Calculated properties

According to optB88-vdW, V4TaIr5 (P4/mmm) (on the lattice of V4CrIr5) has an electronic DOS in a window of about ±0.2 eV centered on the Fermi energy of 1.000 states/eV per atom. At the HSE06 level, trigonal LaScCu2Ni2 (P-3m1) shows a computed energy band gap of 0.00 eV.